Computed values

- alpha-quartz SiO2 (P3221), C on O's site next to interstitial Li, net spin 2 μB at charge +1 and 1 μB at charge 0, in a metastable form at charge 0: HSE06 hybrid DFT (remark: the pair isn't bound at some charges; such values missed their lab check) free-to-bound emission linewidth at 0 K (electron capture in charge state +1) 0.71 eV, PL band width W(0 K) for hole capture by the 0 state 0.69 eV